{"formula": "Sc4ZrO2N4", "sg": "C2/m", "xc": "r²SCAN", "density ρ [g/cm^3]": 4.41, "formation energy ΔE_cp relative to the most competing phases [meV/atom]": 80, "cohesive energy (E_coh) [eV atom⁻¹]": 6.78}